Calculations on monoclinic Hf6 Mo1 Si4 V1 in C2/m with WC (remark: doubtful: it includes the strain energy of another functional's geometry) yield an energy of mixing from Hf3MoSi2 and Hf3VSi2 in the Cmmm structure of 1.799 meV/atom.